Computed values

gaseous Hacac⁻, doublet, anion of: acetylacetone (enol) by ωB97X-D3(BJ) (remark: more diffuse functions might bind the anion more; the ion is at best metastable) -> spin population of each CH3 moiety from Hirshfeld analysis 0.09, lowest Hirshfeld spin population on one C atom that bears no H 0.25, highest Hirshfeld spin population on one C atom that bears no H 0.36, Hirshfeld spin population on the OH group 0.11, Hirshfeld spin population on the CH group -0.04, Hirshfeld spin on the O not bound to H 0.17